Simulation summary

At the HSE06 hybrid DFT level, GeSe2S [P21/c] shows a computed E_g (direct) of 2.64 eV.
At the r2SCAN meta-GGA level, monoclinic BeCN2 [Cc] shows an atomic volume of 7 Å³ per atom.